Simulation summary

With DFT-r2SCAN, we obtain for near-interfacial V_O defect with one H atom added, a-SiO$_{2}$ on a-InGaZnO$_{4}$ (0.8 Å into the amorphous InGaZnO4 from interface 1) (remark: one site in one model; one charge is only metastable; the passivant doesn't stay bonded at the defect; includes a wider rearrangement of the stack; the same calculation in HSE06 missed its lab check) a (+3/+1) charge transition level above the a-InGaZnO$_{4}$ VBM of 1.70 eV.

Calculations on V_O–2Cl complex near the interface of a-Al$_{2}$O$_{3}$ on a-InGaZnO$_{4}$ (0.2 Å into the amorphous InGaZnO4 from interface 1) with DFT-r2SCAN (remark: one site in one model; the glass itself may hold the carrier; the same calculation in HSE06 missed its lab check) yield a (+2/0) charge transition level above the a-InGaZnO$_{4}$ VBM of 0.50 eV.